Computed values

We ran transition-state theory on HSE06-D3(BJ)//r2SCAN+rVV10 on the reaction Hf(NEtMe)4 → HfC12H32N4(H)* (in which the surface's O-H bond parts, with what it took from the surface in brackets; Hf(NEtMe)4 = tetrakis(ethylmethylamido)hafnium) at a full inhibitor layer of (dimethylamino)trimethylsilane (bound by SiMe3(NMe2) + H* → SiC3H9* + C2H7N; 2.5 per nm²), less one molecule per cell, on amorphous HfO2 film surface with an areal OH density of 6.7/nm² (1.19 nm² cell, gas at 10 Pa) (remark: not checked against measurements; a product has no bond to the surface, and might desorb; crowded by its periodic images; one patch of a glass that a learned potential made; the product can fall back, so it assumes a further step that takes 1 s; with estimated vibrations) and found that its common logarithm of the net per-site reaction rate in s⁻¹ at 150 °C, competition from other reactions ignored is -6.3, its common logarithm of the net per-site reaction rate in s⁻¹ at 250 °C, competition from other reactions ignored is -8.6 and its common logarithm of the net per-site reaction rate in s⁻¹ at 350 °C, competition from other reactions ignored is -10.1.